Computed values

Calculations on Cs1 I1 K1 N1 O8 (I4̄m2) with LDA (remark: doubtful: the cell and its end members may not have kept one structure) yield an enthalpy of mixing ΔH_mix from the I4̄m2 end members Cs₂NO₈I and K₂NO₈I of -4.163 meV atom⁻¹.